DFT results

Formula	Space group	Case	Method	Remark	Result
InAu2SbBi2	-	(11-20)-cut slab, about 9 Å thick (on the ordered crystal's own axes), with Al for the outermost In	HSE	-	electronic density of states near the Fermi level (within about 0.2 eV) 0.381 states/eV per atom
AlBa2	P-62m, No. 189	-	r2SCAN+SOC	-	electronic density of states near the Fermi level (within about 0.2 eV) 1.188 states/eV per atom
GaPtGe	F-43m, No. 216	(110) surface plane, 10.5 Å film	HSE12s+SOC	doubtful	electronic density of states near the Fermi level (within about 0.2 eV) 0.318 states/eV per atom
CrMoV2	Fm-3m, No. 225	-	DFT-LDA	-	electronic density of states near the Fermi level (within about 0.2 eV) 0.803 states/eV per atom; average electron speed at the Fermi level 5.362 10⁵ m/s
Pt8Ag	P-31m	(0001) surface, 13.6 Å film	MS1	doubtful	electronic density of states near the Fermi level (within about 0.2 eV) 1.527 states/eV per atom
GaIn3Te4	R-3m, No. 166	(11-20) surface plane, 10.7 Å film	GGA-PBEsol	-	electronic density of states near the Fermi level (within about 0.2 eV) 0.214 states/eV per atom
PtRh2Ir	P4/mmm, No. 123	-	HSE	-	electronic density of states near the Fermi level (within about 0.2 eV) 0.804 states/eV per atom; average electron speed at the Fermi level 6.017 10⁵ m/s
Zn6CuZr2	-	(0001)-cut slab, about 11 Å thick (on the ordered crystal's own axes), with Hg for the outermost Zn	r2SCAN-L	-	electronic density of states near the Fermi level (within about 0.2 eV) 0.702 states/eV per atom
NiLaSiN	P4/nmm, No. 129	(100) surface plane, 3.8 Å film	r2SCAN+rVV10	-	electronic density of states near the Fermi level (within about 0.2 eV) 0.285 states/eV per atom
NbTa2TiC4	P4/mmm, No. 123	-	HSE	doubtful	electronic density of states near the Fermi level (within about 0.2 eV) 0.284 states/eV per atom
α-titanium trichloride	R-3, No. 148	-	DFT-LDA	-	electronic density of states near the Fermi level (within about 0.2 eV) 0.660 states/eV per atom; spin polarization near EF 98.69 %; largest local spin magnetic moment μ_spin 0.900 μB
InMnTi2	P4/mmm, No. 123	(110) surface plane, 6.4 Å film	HISS	-	electronic density of states near the Fermi level (within about 0.2 eV) 0.394 states/eV per atom
Zn4CoHf5	P4/mmm, No. 123	(110) surface plane, 6.8 Å film	GGA-PBEsol	-	electronic density of states near the Fermi level (within about 0.2 eV) 0.991 states/eV per atom
Ag3Mg4Ge	R-3m, No. 166	(11-20) surface plane, 11.6 Å film	GGA-PBEsol	-	electronic density of states near the Fermi level (within about 0.2 eV) 0.361 states/eV per atom
TaAsTe	Immm	(001) surface, 12.9 Å film	r²SCAN	doubtful	electronic density of states near the Fermi level (within about 0.2 eV) 0.582 states/eV per atom
AlFeCrW	F-43m, No. 216	-	HSE	-	electronic density of states near the Fermi level (within about 0.2 eV) 0.535 states/eV per atom; spin polarization near EF -99.42 %; largest local spin magnetic moment μ_spin 1.972 μB
Ir2CaB2	-	(010)-cut slab, about 9 Å thick	HSE	-	electronic density of states near the Fermi level (within about 0.2 eV) 0.281 states/eV per atom
Hf2Ni3CuAl2	P3m1	(11-20) surface, 8.2 Å film	HSE	-	electronic density of states near the Fermi level (within about 0.2 eV) 0.441 states/eV per atom
Mo8W2Nb	C2/m, No. 12	(100) surface plane, 11.2 Å film	WC	-	electronic density of states near the Fermi level (within about 0.2 eV) 0.784 states/eV per atom
Bi2PdLa	P4/nmm, No. 129	-	r2SCAN+SOC	-	electronic density of states near the Fermi level (within about 0.2 eV) 0.601 states/eV per atom
LaAgZn2	Pnma	(001) surface, 15.3 Å film	r2SCAN+SOC	-	electronic density of states near the Fermi level (within about 0.2 eV) 0.725 states/eV per atom
RhNb	Pmma, No. 51	(100) surface plane, 20.4 Å film	r²SCAN	-	electronic density of states near the Fermi level (within about 0.2 eV) 0.732 states/eV per atom
ZnMg5	P-6m2, No. 187	-	r²SCAN	-	electronic density of states near the Fermi level (within about 0.2 eV) 0.353 states/eV per atom
Ti3NbHfC5	I4mm, No. 107	(110) surface plane, 8.8 Å film	HSE	-	electronic density of states near the Fermi level (within about 0.2 eV) 0.167 states/eV per atom